Computed values

- SnGeSb$_{2}$ [R$\bar{3}$m]: r2SCAN+rVV10 hyperbolic window width 0.00 eV, interband ε$_{2}$ averaged over 800–2500 nm 63
- Ti$_{4}$CSb$_{2}$ [Pbam]: r²SCAN 450 nm reflectance 41 %, 550 nm reflectance 47 %, 633 nm reflectance 48 %, 650 nm reflectance 48 %
- CsBr$_{2}$F$_{11}$ [I4/mcm]: HSE computed E$_{g}$ (direct) 4.44 eV, computed band gap with SOC 4.40 eV
- Cs$_{2}$BeP$_{2}$Se$_{6}$ [C2/c]: r2SCAN+rVV10 computed E$_{g}$ (direct) 2.04 eV